Simulation summary

B1 Pt4 (R-3m, rhombohedral) by DFT (r2SCAN) => cell parameter a 5.555 Å, unit-cell edge length c 15.86 Å, mass per unit volume 18.60 g/cm³, average nearest-neighbor distance ⟨dNN⟩ 2.268 Å, minimum nearest-neighbour distance 2.145 Å
Ca1 Cu1 F6 (R-3, rhombohedral), neutral missing Cu atom (V_Cu), 32-atom cell, from the pure elements by r²SCAN+D3(BJ) (remark: doubtful: it includes the strain energy of another functional's geometry) => E_form 8.88 eV
Al2 C4 Ta3 Zr3 (P3m1, trigonal), neutral missing Zr atom (V_Zr) (site 1 of 3), 36-atom cell by HISS => D(E) averaged from about 0.4 eV below to about 0.4 eV above EF 0.260 states/eV per atom
Ac1 Na1 Pb2 S3 Se1 (Imm2, orthorhombic) by hybrid DFT (HSE06) => mean Se–neighbor distance (6 nearest neighbors) 3.037 Å
I3 Nb1 O1 (C2, monoclinic), vanadium-for-Nb substitution, 1 in 6 by HISS => calculated largest energy gap near the Fermi level 1.460 eV, calculated electronic gap between occupied and empty levels 1.460 eV
Rh2ZnB (P21/m) by DFT (PBEsol) => D(E) averaged from about 0.4 eV below to about 0.4 eV above EF 0.380 states/eV per atom
Cl2 F2 Tc1 (Cmmm, orthorhombic), neutral Tc-on-Cl antisite (Tc_Cl), 30-atom cell by hybrid DFT (HSE06) => D(E) averaged from about 0.4 eV below to about 0.4 eV above EF 0.349 states/eV per atom
Mg1 Nb1 Pt2 (P4/mmm, tetragonal) by DFT (PBEsol) (remark: doubtful) => mean Fermi velocity ⟨vF⟩ 6.055 10⁵ m/s